Calculations on a Ga atom (neighbours O at 1.85, 1.85 and 1.86 Å; H at 1.61 Å; nearest metal In at 3.03 Å; 1.61 Å from the defect) at an O vacancy holding one H (charge +1; as H on metal; the missing O was bonded to 2 Ga and 1 Zn; nearest metals Ga at 1.7 Å, Zn at 2.1 Å, Ga at 2.8 Å, Zn at 2.9 Å and In at 3.4 Å) in a-In–Ga–Zn–O with cation ratio In:Ga:Zn = 2:1:2 with LAK on r²SCAN geometries (remark: such values missed their lab check; a learned potential made the glass; includes a lasting rearrangement of the glass) yield a ⁷¹Ga quadrupole coupling constant (C_Q) of -7.3 MHz and a quadrupolar asymmetry parameter ηQ of 0.65.

With LAK on r²SCAN geometries, we obtain for a Ga atom (bonded to 5 O; 2.66 Å from the defect) at an O vacancy holding one H (charge +1; as H on metal; the missing O was bonded to 2 Ga; nearest metals Ga at 1.8 Å, Ga at 2.0 Å, Ga at 2.7 Å, In at 3.3 Å and In at 3.6 Å) in amorphous In-Ga oxide (In:Ga = 1:2) (remark: such values missed their lab check; a learned potential made the glass) a ⁷¹Ga quadrupole coupling constant (C_Q) of 16.3 MHz.

Calculations on a Ga atom (with a share of the trapped electrons; neighbours O at 1.91, 2.01, 2.01, 2.09 and 2.13 Å; nearest metal Ga at 2.73 Å; 1.72 Å from the defect) at an O vacancy (charge 0; the missing O was bonded to 4 Ga; nearest metals Ga at 1.2 Å, Ga at 1.7 Å, Ga at 2.2 Å, Ga at 2.5 Å and Ga at 3.5 Å) in amorphous Ga2O3 (a-Ga2O3) with LAK on r²SCAN geometries (remark: such values missed their lab check; a learned potential made the glass) yield a ⁷¹Ga quadrupole coupling constant (C_Q) of -5.1 MHz and a quadrupolar asymmetry parameter ηQ of 0.54.

Calculations on a Ga atom (bonded to 4 O; 3.60 Å from the defect) at an O vacancy holding one H (charge +1; as H on metal; the missing O was bonded to 4 In; nearest metals In at 2.2 Å, In at 2.2 Å, In at 2.5 Å, In at 2.6 Å and Ga at 3.6 Å) in amorphous In-Ga oxide (In:Ga = 2:1) with HSE06 on r²SCAN geometries (remark: such values missed their lab check; a learned potential made the glass) yield a ⁷¹Ga quadrupole coupling constant (C_Q) of 8.8 MHz.